wurtzite aluminum nitride, H_i-Hf_Al complex, charge 0, Cs symmetry by r2SCAN meta-GGA -> average distance between the defect H atom and 2 neighboring Al atoms 1.805 Å, net integrated spin magnetization 0 μB